Simulation summary

r²SCAN+rVV10 predicts that barium-site lead (Pb<sub>Ba</sub>) (site 2 of 3) in Hf<sub>4</sub>Ba<sub>5</sub>S<sub>13</sub> (I4/mmm, no. 139) (1 in 10) has a substitution energy of 4.8 eV.
DFT (LDA) gives hafnium-site niobium (Nb<sub>Hf</sub>) in Bi<sub>2</sub>Pt<sub>2</sub>HfMg (Fdd2, no. 43) (1 in 4) (remark: doubtful: it includes the strain energy of another functional's geometry) a substitution energy of 1.7 eV.
DFT-PBEsol predicts that magnesium-site indium (In<sub>Mg</sub>) in ZnAg<sub>2</sub>Sc<sub>4</sub>Mg (R-3m, no. 166) (1 in 4) has a substitution energy of -1.1 eV.
r²SCAN+D3(BJ) predicts that gallium-site ruthenium (Ru<sub>Ga</sub>) in chalcopyrite silver thiogallate (I-42d, no. 122) (1 in 10) has a substitution energy of 2.9 eV.
r²SCAN+rVV10 predicts that iron-site gold (Au<sub>Fe</sub>) in Co<sub>3</sub>FeSc<sub>2</sub> (R-3m, no. 166) (1 in 4) has a substitution energy of 0.1 eV.
PET-OMat-S (machine-learned potential) gives Ta substituting for Nb (site 1 of 2) in HfNbN2 (P-6m2) (1 in 12) a substitution energy of -0.1 eV.
DFT-PBEsol predicts that tin-site indium (In<sub>Sn</sub>) in SnSrTeO<sub>6</sub> (P312, no. 149) (1 in 6) has a substitution energy of 2.5 eV.
PET-OMat-S (machine-learned potential) gives iron-site chromium (Cr<sub>Fe</sub>) in FeV<sub>3</sub> (Pm-3n, no. 223) (1 in 8) a substitution energy of 0.7 eV.
SevenNet-l3i5 (machine-learned potential) gives selenium-site arsenic (As<sub>Se</sub>) (site 3 of 5) in Zr<sub>2</sub>HfSSe<sub>5</sub> (P3m1, no. 156) (1 in 20) (remark: doubtful: it includes the strain energy of another functional's geometry) a substitution energy of 1.9 eV.
r²SCAN+D3(BJ) predicts that germanium-site indium (In<sub>Ge</sub>) in β-molybdenum digermanide (1 in 18) has a substitution energy of 1.0 eV.
DFT-HSE06 gives zinc-site gold (Au<sub>Zn</sub>) (site 1 of 2) in Zn<sub>2</sub>MgTe<sub>3</sub> (P2<sub>1</sub>, no. 4) (1 in 8) (remark: doubtful: it includes the strain energy of another functional's geometry) a substitution energy of 1.9 eV.
r²SCAN+D4 predicts that nitrogen-site silicon (Si<sub>N</sub>) in CsC<sub>2</sub>N<sub>2</sub>I<sub>3</sub> (Pmmn, no. 59) (1 in 8) (remark: doubtful: the cell isn't fully relaxed) has a substitution energy of 4.0 eV.